Simulation summary

a-InGaZnO₄ at a low density of 4.75 g/cm³, O atom (bonded to 2 In and 1 Ga; 2.99 Å from the defect) at an O vacancy (charge +2; the missing O was bonded to 1 In, 1 Ga and 1 Zn; nearest metals In at 2.4 Å, Zn at 2.5 Å, Ga at 3.0 Å, Ga at 3.4 Å and Zn at 3.8 Å) / LAK on r²SCAN geometries (remark: such values missed their lab check; a learned potential made the glass; includes a lasting rearrangement of the glass) / ¹⁷O C_Q: 4.59 MHz
reaction MoHCp(CO)3* + O* → MoHCp(CO)2* + CO2* on Mo(110) / optB88-vdW//rev-vdW-DF2 (remark: this method puts whole depositions too far uphill) / reaction energy with each species adsorbed separately: 0.91 eV
(2×1)-reconstructed Si(100) surface with each dimer atom capped by a single H, etch step H2O2(g) → OH (on the site's neighbour Si) + OH (on the site's own Si), with the surface's Si-Si parted (the first reaction of H2O2 near the Si-O back bond of (*O)2(*SiH)SiH; O inserted in two of its back bonds), cell area 1.18 nm² / r²SCAN+rVV10 (remark: not checked against measurements) / reactant adsorption energy (negative if bound): -0.34 eV / energy of the product state with respect to the non-interacting reactants: -6.04 eV
BN [F-43m], As on N's site, neutral / GGA-PBEsol / distance between As and its 4 nearest B neighbours: 1.82 Å / As–B bond-stretching force constant (4 nearest B neighbours): 26.1 eV/Å²
normal-density amorphous SiO₂ generated by bond switching, reaction Si-O + NH3 → Si-NH2 + H-O of one molecule with one Si-O bond, breaking one 1.63 Å bond, chosen for its low saddle-point energy, between an attacked Si with 4 O ligands and a leaving O linking 2 Si at an angle of 131° / r²SCAN+rVV10 (remark: this method missed its lab check on reaction energies; the glass is a bond-switching model) / energy of reaction from the separated gas molecule and glass, negative when energetically favored: -0.12 eV
SiO₂ (amorphous, Si:OH = 6:1, model formula Si₃₆O₇₅H₆), reaction Si-OH + NH3 → Si-NH2 + H2O of one molecule with one Si-OH bond, at one 1.61 Å bond picked as typical, with the attacked Si bonded to 4 O, and the leaving O to 1 H and 1 Si at an angle of 119° to the bond, with the molecule beside it, before it reacts / r²SCAN+rVV10 (remark: the glass is a bond-switching model) / Bader atomic charge Q of the attacked silicon centre: 3.25 e / leaving O Bader charge: -1.45 e / AIM charge on the nitrogen atom from the reactant molecule: -1.26 e / atoms-in-molecules (AIM) net charge of the transferred hydrogen: 0.45 e
freestanding (001)-oriented HfO₂ thin film 6 cation layers thick, cut from the ferroelectric orthorhombic Pca2_1 phase, polar axis [001], coverage of 1 H₂O per 26 Å² on each face, with 1 H⁺ per 26 Å² shifted from the positive face to the negative face / r²SCAN on r²SCAN+rVV10 geometries (remark: not checked against measurements; rough, as the bare film leaves this phase) / reaction energy ΔE_rxn for H₂O uptake (per cell, bare-film reference, negative if downhill): -2.647 eV
clean TiN(100), RuO4 adsorbed on a full inhibitor layer of thiophene (bound by thiophene → C4H3S* + ½ H2; 3.9 per nm²), surface cell area 1.78 nm² / r²SCAN+rVV10 / shortest oxygen–titanium distance, from the molecule to the surface: 1.76 Å / elevation of the precursor's Ru above the highest non-hydrogen atom of the undisturbed layer: -1.1 Å / net charge of the adsorbed molecule by Bader charge analysis: -1.57 e
RuCl₂(CO) adsorbed on Ru(0001) already carrying 9.8 O adatoms per square nanometre, supercell area of 1.02 nm² / rev-vdW-DF2 (remark: this method missed its lab check on clean surfaces; the layer rearranges into a higher form than its reference, and a lower one may exist) / formation energy E_f with respect to solid ruthenium and gaseous CH₄, H₂O, HCl and H₂: 1.07 eV
boron–iridium neutral-atom pair in isolation, lowest state found, referenced to the free atoms / scalar-relativistic ωB97M-V (remark: not checked against measurements) / two-body interaction energy at 0.5 Å separation: 598.6 eV / two-body interaction energy at 0.6 Å separation: 334.2 eV